one Si atom on free-standing graphene with a two-atom vacancy | r²SCAN+rVV10 (remark: r2SCAN+rVV10 missed the one such barrier measured) | energy relative to an adatom on the pristine sheet (at the transition state for passing through): -2.02 eV